With HSE06 on r2SCAN geometries, we obtain for an O atom (bonded to 2 In, 1 Ga and 1 Zn; 3.48 Å from the defect) at an O vacancy (charge 0; the missing O was bonded to 2 In, 1 Ga and 1 Zn; nearest metals Ga at 1.6 Å, In at 1.8 Å, Zn at 2.3 Å, In at 2.7 Å and In at 3.5 Å) in In-Ga-Zn oxide (amorphous, 5:1:6 metal atomic ratio) (remark: such values missed their lab check; a learned potential made the glass) a ¹⁷O quadrupole coupling constant (C_Q) of 2.70 MHz.
Calculations on an O atom (bonded to 2 In and 1 Ga; 3.21 Å from the defect) at interstitial H (charge -1; as a hydroxyl; nearest metals Ga at 2.5 Å, Zn at 2.5 Å, In at 2.6 Å, In at 2.6 Å and Zn at 3.3 Å) in amorphous InGaZnO4 (cooled at 3 K/ps) with HSE06 on r2SCAN geometries (remark: such values missed their lab check; a learned potential made the glass; it may ionize in a larger cell; metals trap two of the electrons, and in HSE06 such forms are almost never as stable as charge +1) yield a ¹⁷O quadrupole coupling constant (C_Q) of 4.63 MHz.